First-principles data

Formula, Space group, Case, Method, Remark, "Ea of the formula-unit net-transport diffusivity (not tracer) at 300 °C, ∥ c [eV]", "log10[Df.u. (cm² s⁻¹)] for net mass transport, not tracer diffusion, at 100 °C, ∥ c", "log10[Df.u. (cm² s⁻¹)] for net mass transport, not tracer diffusion, at 300 °C, ∥ c", "log10[Df.u. (cm² s⁻¹)] for net mass transport, not tracer diffusion, at 400 °C, ∥ c"
Al6Re, Cmcm, 0.2 at.% excess Al, RPBE + transition-state theory with r2SCAN vibrations, the same calculation in r2SCAN missed its lab check on diffusion in compounds; a lower path may exist; may depend on the cell's size, 3.57, -50.0, -33.2, -28.5